Al2GeSe (I-42d) by the study of doping limits (r2SCAN+rVV10, against HSE06's band edges) → CBM energy minus n-type Fermi-level pinning energy 0.24 eV, p-type dopability limit above the valence band edge 0.36 eV, max(n-type doping limit below CBM, p-type doping limit above VBM) 0.36 eV
ordered ZnSe0.25S0.75 (#160) by r2SCAN+rVV10 → mean atomic volume 20.1 Å³ per atom
Ta4BeB3 (#25) by r2SCAN meta-GGA → mass density 13.71 g/cm^3, formation energy with respect to competing phases -11 meV per atom, cohesive energy 7.55 eV atom⁻¹, electronic DOS g(EF) 0.21 per eV per atom
CdZn2Te2S (#36) by r2SCAN+rVV10 → computed band-gap energy 1.72 eV